Simulation summary

Formula; Symmetry; Case; Method; Remark; Result
amorphous SiBCN with 8% H (modelled as Si28B24N54C8H10); -; reaction B-C + CH3OH → B-OCH3 + H-C of one molecule with one B-C bond, at one 1.42 Å bond picked for a low product, with the attacked B bonded to 1 N and 1 C, and the leaving C to 1 B and 2 Si at angles of 117° and 125° to the bond; r2SCAN+rVV10; "the glass is a bond-switching model; this glass's gap and easiest reactions may be those of defects"; calculated gamma-point energy gap of the simulation cell before exposure to the molecule 2.67 eV
B4 zinc(II) oxide; -; substitutional platinum impurity at the zinc site (Pt_Zn), charge -1, spin 1/2, about Cs symmetry, nucleus: Zn with 4 O at 1.96 to 1.97 Å, 5.02 Å from the atom with the most spin; r2SCAN on HSE06 geometries; -; "⁶⁷Zn electric quadrupole coupling e²qQ/h 0.92 MHz; spin density integrated over the atom's Voronoi cell 0.005 electrons"
hydroxyl-terminated monoclinic ZrO2 (-111) (terminal OH: 2.3 nm⁻², bridging OH: 2.3 nm⁻², H2O: 2.3 nm⁻²); -; "N atom (in C9H24HfN3; bonded to 2 C and Hf; one of 2 alike) of the adsorbed product of the step O-H* + Hf(NEtMe)4 → O-Hf(NEtMe)3* + HNEtMe, surface coverage 0.75 nm⁻²"; r2SCAN ΔSCF on r2SCAN+rVV10 geometries; "its lab check passed, but had no case like this; the product may have lower forms"; EB(N 1s) (adsorbate-free surface E_vac = 0, calibrated to one experimental line) 402.00 eV
F adsorbed on Si-terminated PtSi(011); -; cell axes with b < a < c, 1.3 F/nm², most stable site; BEEF-vdW on rescaled rev-vdW-DF2 geometries; the same calculation in rev-vdW-DF2 missed its lab check on pure metals; F adsorption energy, reference gaseous HF minus one-half H2, negative = exothermic -1.82 eV
amorphous In-Ga-Zn oxide (In:Ga:Zn = 2:1:1); -; "In atom (bonded to 6 O; 2.68 Å from the defect) at an O vacancy holding two H (charge +2; as one H on metal and a hydroxyl; the missing O was bonded to 1 In, 2 Ga and 1 Zn; nearest metals Ga at 1.7 Å, Zn at 2.0 Å, In at 2.2 Å, Ga at 2.9 Å and In at 3.8 Å)"; HSE06 on r2SCAN geometries; "such values missed their lab check, which had only other elements; a learned potential made the glass"; nuclear quadrupole interaction constant C_Q(¹¹⁵In) -207 MHz
an O vacancy with 2 La in place of 2 Hf beside it near the interface of amorphous HfO2 on amorphous SiO2; -; 2.7 Å into the amorphous HfO2 from interface 1; hybrid DFT (HSE06); one site in one model; "spin-only total magnetic moment of the supercell, charge state +1 1 μB; Hirshfeld spin moment of the O atom carrying the most spin, charge state +1 0.47 μB"
reaction MoH2Cp2* → MoH2(cyclo[CCHCHCHCH])(Cp)* + H* on Si-terminated tetragonal MoSi2(112) precovered with 4.8 CH3 per nm²; -; slab area 1.65 × 10⁻¹⁴ cm² per cell; RPBE//rev-vdW-DF2; the reactant is unbound in this method, so this means little; reaction barrier measured from the adsorbed reactant 3.32 eV
surface step BH3* + F* → BH2* + HF* on an Ru(0001) slab carrying 11.8 preadsorbed F atoms per nm²; -; slab area 1.02 × 10⁻¹⁴ cm² per cell; optB88-vdW//rev-vdW-DF2; "the same calculation in rev-vdW-DF2 missed its lab check on clean surfaces' barriers; only an estimate, as no saddle converged"; activation energy Ea (reference: reactants adsorbed separately) 1.51 eV
homogeneous gas-phase protolytic reaction between Ta(CH3)3Cl2 and HI producing Ta(CH3)3ClI and HCl; -; -; ωB97M-V//ωB97X-D3(BJ); -; "Eckart κ(T) for the highest transition state at T = 100 °C 1.1; Eckart κ(T) for the highest transition state at T = 200 °C 1; Eckart κ(T) for the highest transition state at T = 300 °C 1; Eckart κ(T) for the highest transition state at T = 400 °C 1"
rutile stannic oxide; -; substitutional beryllium impurity at the tin site (Be_Sn); G₀W₀@r2SCAN + r2SCAN relaxation energies; "the host's gap may be too narrow; the carriers probably lie mostly on the host's atoms; not converged with the cell's size; not checked against measurements"; (2+/1+) double donor level above the valence band 1.11 eV
aqueous cleavage of the Ge-Ge bond of Ge(OH)2-Ge on an edge of a ten-atom cage cut from germanium and capped with H, as on a (100) face (a cluster model of germanium) by HF2⁻; -; 3 additional explicit water molecules, 1 M etchant, associative mechanism; LC-ωPBE-D3(BJ)/SMD//B3LYP-D4; "this method missed its lab check; the change with temperature is unreliable; ωB97M-V's barriers for Ge and SiGe are far above those from measured etch rates"; lg(k/s⁻¹) per bond from Eyring theory at 80 °C and c(etchant) = 1 mol/L -8.5
wurtzite gallium(III) nitride; P6_3mc, No. 186; complex formed by a substitutional sulfur impurity at the nitrogen site and a hydrogen interstitial (S_N–H_i), N↑ − N↓ equivalent to 0 μB at q = +2 and 1 μB at q = +1; HISS; "one charge is never the lowest (negative U); the pair isn't bound at some charges; from an extrapolated curve; such barriers missed their lab check, and real ones can be far lower"; "classical barrier to electron trapping by the defect in charge state +2, from configuration-coordinate curves 0.03 eV; ΔEb for e⁻ capture (Marcus), initial charge state +2 0.03 eV; hole capture barrier from Marcus theory (initial charge state +1) 1.41 eV"
fluorinated monoclinic HfO2(-111), with 18.3 F per nm²; -; "surface Hf atom (bonded to 4 F and O, and to 2 N of the adsorbate; 0.1 Å below the adsorbate-free surface's top heavy atom) beside intact adsorbed SiH(NMe2)3, coverage 0.76 per nm²"; PBEsol ΔSCF on r2SCAN+rVV10 geometries; "its lab check passed, but had no case like this; the surface is metastable, as it has a lower form; its calibration, in a metal, may not carry over; a bond of the surface opens; less sure for a transition metal in a compound"; EB(Hf 4f7/2) (adsorbate-free surface E_vac = 0, calibrated to one experimental line) 24.35 eV
Al (aluminum); Fm-3m, No. 225; Ga dissolved; PBEsol on r2SCAN geometries; the same calculation in r2SCAN missed its lab check on differences between solutes; equilibrium activation enthalpy of vacancy-assisted diffusion, with its most stable site as the zero of energy 1.26 eV
the reaction CH2C* → CH2* + C* on Al-terminated Ni2Al3(10-11); -; -; r2SCAN+rVV10//rev-vdW-DF2; not checked against measurements; reaction energy with each species adsorbed separately -0.45 eV
bilayer WSSe along the AbA BcB → AbA CaC sliding path (bottom layer Se-W-S, top layer S-W-Se, read upward); -; under a normal load of 2 GPa, stacking sequence read from the bottom, uppercase = anion; r2SCAN+rVV10; this method missed its lab check; width of a shear stacking boundary according to the Frenkel-Kontorova model 3.28 nm